Computed values

In_Ta in a-Ta50Si20N30, arithmetic mean over sites / r2SCAN (remark: not checked against measurements; a learned potential made the glass; some hops differ from the host atom's; sites were chosen for an easy hop of the host's atom) / binding energy to a neighbouring Ta vacancy (positive if they attract): 0.69 eV
Au_Ta in a-Ta2N, arithmetic mean over sites / r2SCAN (remark: not checked against measurements; a learned potential made the glass; some hops differ from the host atom's; only 1 site gave a value; sites were chosen for an easy hop of the host's atom) / binding energy to a neighbouring Ta vacancy (positive if they attract): 0.47 eV / activation energy of the vacancy hop relative to Ta's own (barrier difference less binding): -0.85 eV
La_Ta in a-Ta2N, arithmetic mean over sites / r2SCAN (remark: not checked against measurements; a learned potential made the glass; only 1 site gave a value; sites were chosen for an easy hop of the host's atom) / binding energy to a neighbouring Ta vacancy (positive if they attract): 2.72 eV
Ag on Ta's site in amorphous TaB2, mean over sites / r2SCAN (remark: not checked against measurements; a learned potential made the glass; some hops differ from the host atom's; sites were chosen for an easy hop of the host's atom) / binding energy to a neighbouring Ta vacancy (positive if they attract): 0.48 eV
W_Ta in a-Ta4N5, arithmetic mean over sites / PBEsol on r2SCAN geometries (remark: not checked against measurements; a learned potential made the glass; some hops don't start from their lowest state; sites were chosen for an easy hop of the host's atom) / binding energy to a neighbouring Ta vacancy (positive if they attract): -0.16 eV / barrier to hop into a neighbouring Ta vacancy: 1.10 eV / activation energy of the vacancy hop relative to Ta's own (barrier difference less binding): 0.31 eV
B on Ta's site in amorphous Ta36Si14N50, mean over sites / RPBE on r2SCAN geometries (remark: not checked against measurements; a learned potential made the glass; some hops differ from the host atom's; only 1 site gave a value; sites were chosen for an easy hop of the host's atom) / binding energy to a neighbouring Ta vacancy (positive if they attract): -0.10 eV / activation energy of the vacancy hop relative to Ta's own (barrier difference less binding): -0.29 eV
Au_Ta in a-Ru37Ta37N26, arithmetic mean over sites / PBEsol on r2SCAN geometries (remark: not checked against measurements; a learned potential made the glass; only 1 site gave a value; sites were chosen for an easy hop of the host's atom) / binding energy to a neighbouring Ta vacancy (positive if they attract): -0.27 eV / barrier to hop into a neighbouring Ta vacancy: 0.97 eV / activation energy of the vacancy hop relative to Ta's own (barrier difference less binding): -0.20 eV
Mg_Ta in a-Cu50Ta50, arithmetic mean over sites / r2SCAN (remark: not checked against measurements; a learned potential made the glass; only 1 site gave a value; sites were chosen for an easy hop of the host's atom) / binding energy to a neighbouring Ta vacancy (positive if they attract): 0.73 eV / barrier to hop into a neighbouring Ta vacancy: 0.14 eV
Ru_Ta in a-Ta50Si20N30, arithmetic mean over sites / r2SCAN (remark: not checked against measurements; a learned potential made the glass; sites were chosen for an easy hop of the host's atom) / binding energy to a neighbouring Ta vacancy (positive if they attract): -0.07 eV / barrier to hop into a neighbouring Ta vacancy: 1.35 eV / activation energy of the vacancy hop relative to Ta's own (barrier difference less binding): -0.33 eV
Mo_Ta in a-Ta36Si14N50, arithmetic mean over sites / RPBE on r2SCAN geometries (remark: not checked against measurements; a learned potential made the glass; only 1 site gave a value; sites were chosen for an easy hop of the host's atom) / binding energy to a neighbouring Ta vacancy (positive if they attract): -0.76 eV
Ru_Ta in a-TaC, arithmetic mean over sites / RPBE on r2SCAN geometries (remark: not checked against measurements; a learned potential made the glass; some hops don't start from their lowest state; sites were chosen for an easy hop of the host's atom) / binding energy to a neighbouring Ta vacancy (positive if they attract): -0.35 eV / barrier to hop into a neighbouring Ta vacancy: 0.77 eV / activation energy of the vacancy hop relative to Ta's own (barrier difference less binding): -0.23 eV
Sn on Ta's site in amorphous Ru50Ta50, mean over sites / RPBE on r2SCAN geometries (remark: not checked against measurements; a learned potential made the glass; only 2 sites gave a value; sites were chosen for an easy hop of the host's atom) / binding energy to a neighbouring Ta vacancy (positive if they attract): 0.24 eV / barrier to hop into a neighbouring Ta vacancy: 0.28 eV